Simulation summary

Q: What does hybrid DFT (HSE06) give for the Tc$_\text{Ti}$ defect in rutile titanium(IV) oxide (P4$_2$/mnm, #136) (charge +1, spin 1, about C2 symmetry, nucleus: Tc with 6 O at 1.85 to 2.04 Å, part of the defect and with the most spin) (remark: transition-metal guests' couplings missed their lab check; the orbital term is left out, and may be large)?
A: The isotropic ⁹⁹Tc hyperfine coupling a is -331 MHz and the axial ⁹⁹Tc hyperfine coupling b (A∥ = a + 2b) is 65.5 MHz.